* Mo₂CoNi₂Si₄ [Imm2, No. 44]: r²SCAN K0 190 GPa
* NiCr2TiO6 [R3], Zr substituting for Ti, 1 in 4: HSE06 substitution energy -0.37 eV
* PdAgZn₂ [P4/mmm, No. 123], (110) facet, d_slab = 8.0 Å: PBEsol (remark: doubtful) DOS within ~0.2 eV of EF 0.336 states/eV per atom
* Y₂CrMnO₆ [P2₁/c, No. 14]: r²SCAN+rVV10 (remark: not the ground state) largest local spin magnetic moment μ_spin 3.405 Bohr magnetons
* Pt₃In [C2/m, No. 12], neutral Pt vacancy defect (site 1 of 3), 32-atom supercell: r²SCAN average outward relaxation of the first-neighbor shell around the defect -0.050 angstrom, displacement d_max of the most displaced host atom 0.137 angstrom
* LuLaO₂ [R-3m, No. 166], (11-20) facet, d_slab = 5.1 Å: WC work function 1.95 eV
* Mg3Sn5O8 [P4mm], Ga substituting for Sn (site 1 of 4), 1 in 10: r²SCAN+rVV10 calculated largest spacing between adjacent energy levels near the Fermi level 0.614 eV, calculated energy gap between occupied and unoccupied states 0.614 eV
* MnSeTe [P3m1, No. 156], 2D form, layer number N = 1: HSE06 (remark: doubtful) work function 4.87 eV
* In₃Te₄ [P-43m, No. 215], substitutional Pb impurity at the In site, sublattice concentration 1/12: HSE06 DOS within ~0.4 eV of EF 0.366 states/eV per atom
* LaMo₁₁Ir₄ [P1, No. 1], intermediate defect pair: r²SCAN shortest La–La distance 2.886 angstrom
* Cd₂HgSe₃ [R3, No. 146], substitutional Zn impurity at the Cd site (site 2 of 2), sublattice concentration 1/8: PET-OMat-S (machine-learned potential) substitution energy -0.10 eV
* GaAl2P3 [P3m1], neutral P vacancy (next to 4 Al), 24-atom cell, from the pure elements: SevenNet-0+D3(BJ) (machine-learned potential) energy of formation 3.77 eV
* orthorhombic potassium niobate, substitutional Ta impurity at the Nb site, sublattice concentration 1/8: WC (remark: doubtful: it includes the strain energy of another functional's geometry) substitution energy -0.79 eV
* CdInPSe [R3m]: r²SCAN Hill shear modulus 24.35 GPa, VRH-averaged elastic modulus E 64.38 GPa, elastic stiffness coefficient c11 98.49 GPa, elastic stiffness coefficient c12 42.39 GPa, elastic stiffness coefficient c13 37.97 GPa, elastic stiffness coefficient c33 109.1 GPa
* AgHgSI [P2₁2₁2₁, No. 19], (010) facet, d_slab = 11.3 Å: r²SCAN+D4 VBM depth below vacuum 6.07 eV
* CdZn₃S₄ [R3m, No. 160]: r²SCAN+D3(BJ) atomic volume 20.6 Å^3/atom
* kieserite-type H₂MnSeO₅, neutral H vacancy defect, 36-atom supercell: DD-RSH-CAM (remark: not the ground state) calculated energy gap between occupied and unoccupied states 3.192 eV, total magnetic moment per cell 19 Bohr magnetons, largest local spin magnetic moment μ_spin 4.506 Bohr magnetons
* Hg₃Zn₂SeTe₄ [Imm2, No. 44], neutral Se-on-Te antisite defect (site 4 of 4), pure-element reservoirs, 30-atom supercell: r²SCAN energy of formation -0.25 eV
* TiW₃ [R-3m, No. 166], (0001) facet, d_slab = 3.7 Å: PET-MAD-S 1.6 (machine-learned potential) surface energy γ 3.40 J/m2
* ScZnVO₄ [Imma, No. 74], substitutional F impurity at the O site (next to 2 Sc, 1 V and 1 Zn), sublattice concentration 1/16: r²SCAN+D3(BJ)-ATM spin polarization near EF 99.98 %, total magnetic moment per cell 9 Bohr magnetons, largest local spin magnetic moment μ_spin 1.827 Bohr magnetons
* Ti3Mo2Pt [P4/mmm]: HSE06 DOS within ~0.4 eV of EF 0.786 states/eV per atom
* 1T-PtS2 [P-3m1]: SCAN+rVV10 calculated bandgap energy 1.08 eV; vs experimental value: band gap 0.95 eV
* WMoS₃Se, 2D form: PBEsol (remark: doubtful) EA 4.10 eV
* V₄SeS₇ [P3m1, No. 156]: HSE06+D3(BJ) (remark: doubtful: it includes the strain energy of another functional's geometry) formation energy from the elements -1.06 eV/atom